Computed values

r²SCAN+rVV10 run on monoclinic C6H6N6O3 (P21/m, #11) finished: C 2p orbital occupancy per atom = 2.6, barycentre of the filled part of the C 2p band referenced to the valence band edge Ev = -4.65 eV, H 1s orbital occupancy per atom = 0.6, barycentre of the filled part of the H 1s band referenced to the valence band edge Ev = -4.08 eV, O 2p orbital occupancy per atom = 4.0, barycentre of the filled part of the O 2p band referenced to the valence band edge Ev = -4.36 eV
r²SCAN+rVV10 run on triclinic C11H9BrN2O2 (P-1, #2) finished: C 2p orbital occupancy per atom = 2.7, barycentre of the filled part of the C 2p band referenced to the valence band edge Ev = -5.25 eV, H 1s orbital occupancy per atom = 0.6, barycentre of the filled part of the H 1s band referenced to the valence band edge Ev = -6.24 eV, O 2p orbital occupancy per atom = 4.6, barycentre of the filled part of the O 2p band referenced to the valence band edge Ev = -4.64 eV
r2SCAN run on orthorhombic MnY2C2 (Pnma, #62) finished: Y 4d orbital occupancy per atom = 2.0, Mn 3d orbital occupancy per atom = 5.7, centre of gravity of the occupied Mn 3d states with respect to the Fermi energy = -2.52 eV, C 2p orbital occupancy per atom = 3.3, centre of gravity of the occupied C 2p states with respect to the Fermi energy = -3.09 eV
r2SCAN run on orthorhombic Al2Se3 (Pnma, #62) finished: Al 3p orbital occupancy per atom = 1.7, Se 4p orbital occupancy per atom = 4.6, barycentre of the filled part of the Se 4p band referenced to the valence band edge Ev = -2.09 eV
r²SCAN+rVV10 run on orthorhombic InY3Se6 (Cmc21, #36) finished: Y 4d orbital occupancy per atom = 1.7, In 5s orbital occupancy per atom = 1.0, barycentre of the filled part of the In 5s band referenced to the valence band edge Ev = -6.18 eV, In 5p orbital occupancy per atom = 1.6, Se 4p orbital occupancy per atom = 4.7, barycentre of the filled part of the Se 4p band referenced to the valence band edge Ev = -2.13 eV
r2SCAN run on monoclinic Ga5Zn2Ag5 (C2/m, #12) finished: Ga 4p orbital occupancy per atom = 2.4, centre of gravity of the occupied Ga 4p states with respect to the Fermi energy = -3.55 eV
r2SCAN run on tetragonal PtCrV2N (P4/mmm, #123) finished: V 3d orbital occupancy per atom = 3.7, centre of gravity of the occupied V 3d states with respect to the Fermi energy = -2.18 eV, Cr 3d orbital occupancy per atom = 4.9, centre of gravity of the occupied Cr 3d states with respect to the Fermi energy = -2.31 eV, Pt 5d orbital occupancy per atom = 8.9, centre of gravity of the occupied Pt 5d states with respect to the Fermi energy = -3.73 eV
r2SCAN run on tetragonal RhMgLa2Sr (P4/mmm, #123) finished: La 5d orbital occupancy per atom = 2.4, centre of gravity of the occupied La 5d states with respect to the Fermi energy = -1.66 eV, La 4f orbital occupancy per atom = 0.2, centre of gravity of the occupied La 4f states with respect to the Fermi energy = -1.88 eV, Rh 4d orbital occupancy per atom = 8.4, centre of gravity of the occupied Rh 4d states with respect to the Fermi energy = -2.94 eV
r2SCAN run on triclinic Ca3Na2Si6O16 (P-1, #2) finished: Si 3p orbital occupancy per atom = 0.9, barycentre of the filled part of the Si 3p band referenced to the valence band edge Ev = -4.39 eV, O 2p orbital occupancy per atom = 5.2, barycentre of the filled part of the O 2p band referenced to the valence band edge Ev = -2.50 eV
r2SCAN run on tetragonal InRh4Sc5 (P4/mmm, #123) finished: In 5p orbital occupancy per atom = 2.5, centre of gravity of the occupied In 5p states with respect to the Fermi energy = -2.74 eV
r²SCAN+rVV10 run on orthorhombic PuMgCsTe3 (Cmcm, #63) finished: Cs 5p orbital occupancy per atom = 6.0, barycentre of the filled part of the Cs 5p band referenced to the valence band edge Ev = -8.77 eV, Pu 6d orbital occupancy per atom = 2.2, Pu 5f orbital occupancy per atom = 5.4, barycentre of the filled part of the Pu 5f band referenced to the valence band edge Ev = -0.81 eV, Te 5s orbital occupancy per atom = 1.7
r²SCAN+rVV10 run on triclinic C16H11AgF2N3O2P (P-1, #2) finished: F 2p orbital occupancy per atom = 5.5, barycentre of the filled part of the F 2p band referenced to the valence band edge Ev = -6.58 eV
r2SCAN run on tetragonal Al2Pt2NiCoTi2 (P-4m2, #115) finished: Pt 5d orbital occupancy per atom = 8.9, centre of gravity of the occupied Pt 5d states with respect to the Fermi energy = -4.78 eV, Al 3p orbital occupancy per atom = 2.6, centre of gravity of the occupied Al 3p states with respect to the Fermi energy = -4.05 eV
r²SCAN+U run on triclinic NbMnBiO5 (P-1, #2) finished: Nb 4d orbital occupancy per atom = 2.7, barycentre of the filled part of the Nb 4d band referenced to the valence band edge Ev = -4.51 eV, O 2p orbital occupancy per atom = 4.9, barycentre of the filled part of the O 2p band referenced to the valence band edge Ev = -3.53 eV
r2SCAN run on Hf2Nb4In3C3 (C2/c) finished: Hf 5d orbital occupancy per atom = 3.0, centre of gravity of the occupied Hf 5d states with respect to the Fermi energy = -3.13 eV, Nb 4d orbital occupancy per atom = 4.1, centre of gravity of the occupied Nb 4d states with respect to the Fermi energy = -3.08 eV, In 5s orbital occupancy per atom = 1.1, centre of gravity of the occupied In 5s states with respect to the Fermi energy = -5.93 eV
r2SCAN run on hexagonal Hf2Si (P-62m, #189) finished: Hf 5d orbital occupancy per atom = 3.1, centre of gravity of the occupied Hf 5d states with respect to the Fermi energy = -1.84 eV, Si 3p orbital occupancy per atom = 3.0, centre of gravity of the occupied Si 3p states with respect to the Fermi energy = -2.96 eV
r2SCAN run on monoclinic Zn2Sr6N (P21/c, #14) finished: Zn 3d orbital occupancy per atom = 10, centre of gravity of the occupied Zn 3d states with respect to the Fermi energy = -7.15 eV, N 2p orbital occupancy per atom = 4.9, centre of gravity of the occupied N 2p states with respect to the Fermi energy = -2.21 eV
r²SCAN+rVV10 run on monoclinic C12H12BrNO5 (P21, #4) finished: C 2p orbital occupancy per atom = 2.7, barycentre of the filled part of the C 2p band referenced to the valence band edge Ev = -4.81 eV, H 1s orbital occupancy per atom = 0.7, barycentre of the filled part of the H 1s band referenced to the valence band edge Ev = -5.26 eV, O 2p orbital occupancy per atom = 4.5, barycentre of the filled part of the O 2p band referenced to the valence band edge Ev = -3.63 eV
r2SCAN run on monoclinic Pt2Pd8Sb (C2/m, #12) finished: Pd 4d orbital occupancy per atom = 9.3, centre of gravity of the occupied Pd 4d states with respect to the Fermi energy = -2.66 eV, Pt 5d orbital occupancy per atom = 9.0, centre of gravity of the occupied Pt 5d states with respect to the Fermi energy = -2.85 eV, Sb 5s orbital occupancy per atom = 1.5, centre of gravity of the occupied Sb 5s states with respect to the Fermi energy = -10.42 eV
r²SCAN+U run on rhombohedral ZnCr3S6O24 (R3, #146) finished: O 2p orbital occupancy per atom = 4.9, centre of gravity of the occupied O 2p states with respect to the Fermi energy = -3.52 eV
r²SCAN+rVV10 run on monoclinic Y6Ge2Te3S (C2/m, #12) finished: Y 4d orbital occupancy per atom = 2.0, centre of gravity of the occupied Y 4d states with respect to the Fermi energy = -3.16 eV, Ge 4s orbital occupancy per atom = 1.3, centre of gravity of the occupied Ge 4s states with respect to the Fermi energy = -8.42 eV, Ge 4p orbital occupancy per atom = 3.3, centre of gravity of the occupied Ge 4p states with respect to the Fermi energy = -1.96 eV
r²SCAN+U run on orthorhombic VAlTlF6 (Imma, #74) finished: Tl 6s orbital occupancy per atom = 1.9, barycentre of the filled part of the Tl 6s band referenced to the valence band edge Ev = -5.60 eV, Tl 6p orbital occupancy per atom = 0.3, barycentre of the filled part of the Tl 6p band referenced to the valence band edge Ev = -6.62 eV, Al 3p orbital occupancy per atom = 0.5, barycentre of the filled part of the Al 3p band referenced to the valence band edge Ev = -8.23 eV
r2SCAN run on tetragonal Al4Pd3IrLa2 (P-4m2, #115) finished: Pd 4d orbital occupancy per atom = 9.3, centre of gravity of the occupied Pd 4d states with respect to the Fermi energy = -3.78 eV, Al 3p orbital occupancy per atom = 2.0, centre of gravity of the occupied Al 3p states with respect to the Fermi energy = -2.86 eV
r²SCAN+rVV10 run on KHfS3 (C2/c) finished: K 3p orbital occupancy per atom = 6.0, barycentre of the filled part of the K 3p band referenced to the valence band edge Ev = -13.05 eV, Hf 5d orbital occupancy per atom = 2.6, S 3p orbital occupancy per atom = 4.7, barycentre of the filled part of the S 3p band referenced to the valence band edge Ev = -2.25 eV
r2SCAN run on tetragonal SnGa2Ag9 (P4/mmm, #123) finished: Ag 4d orbital occupancy per atom = 9.8, centre of gravity of the occupied Ag 4d states with respect to the Fermi energy = -5.08 eV, Ga 4s orbital occupancy per atom = 1.5, centre of gravity of the occupied Ga 4s states with respect to the Fermi energy = -6.36 eV, Ga 4p orbital occupancy per atom = 2.5, centre of gravity of the occupied Ga 4p states with respect to the Fermi energy = -3.34 eV
r2SCAN run on orthorhombic RhBi3O7 (C2221, #20) finished: Bi 6s orbital occupancy per atom = 1.7, centre of gravity of the occupied Bi 6s states with respect to the Fermi energy = -9.09 eV, Bi 6p orbital occupancy per atom = 1.2, centre of gravity of the occupied Bi 6p states with respect to the Fermi energy = -4.80 eV, Rh 4d orbital occupancy per atom = 7.0, centre of gravity of the occupied Rh 4d states with respect to the Fermi energy = -3.24 eV
r2SCAN run on tetragonal Ga3Pd4Ca2Si (P-4m2, #115) finished: Pd 4d orbital occupancy per atom = 9.3, centre of gravity of the occupied Pd 4d states with respect to the Fermi energy = -3.69 eV, Ga 4s orbital occupancy per atom = 1.3, centre of gravity of the occupied Ga 4s states with respect to the Fermi energy = -6.62 eV, Ga 4p orbital occupancy per atom = 2.3, centre of gravity of the occupied Ga 4p states with respect to the Fermi energy = -2.95 eV
r²SCAN+rVV10 run on cubic Pb2Fr2S3 (I213, #199) finished: Pb 6s orbital occupancy per atom = 1.8, barycentre of the filled part of the Pb 6s band referenced to the valence band edge Ev = -7.45 eV, Pb 6p orbital occupancy per atom = 1.8, S 3p orbital occupancy per atom = 4.9, barycentre of the filled part of the S 3p band referenced to the valence band edge Ev = -1.51 eV
r2SCAN run on orthorhombic NiBa2H6 (Cmce, #64) finished: Ba 5p orbital occupancy per atom = 6.0, barycentre of the filled part of the Ba 5p band referenced to the valence band edge Ev = -12.45 eV, Ni 3d orbital occupancy per atom = 8.9, barycentre of the filled part of the Ni 3d band referenced to the valence band edge Ev = -1.20 eV, H 1s orbital occupancy per atom = 1.5, barycentre of the filled part of the H 1s band referenced to the valence band edge Ev = -2.81 eV
r2SCAN run on Pd4PtAgAu2 (P4/mmm) finished: Au 5d orbital occupancy per atom = 9.7, centre of gravity of the occupied Au 5d states with respect to the Fermi energy = -4.08 eV
r2SCAN run on hexagonal Al3AgY3Si2 (P-62m, #189) finished: Si 3p orbital occupancy per atom = 3.0, centre of gravity of the occupied Si 3p states with respect to the Fermi energy = -3.08 eV
r2SCAN run on orthorhombic Pt4Mg4Ca3 (Immm, #71) finished: Pt 5d orbital occupancy per atom = 9.5, centre of gravity of the occupied Pt 5d states with respect to the Fermi energy = -3.09 eV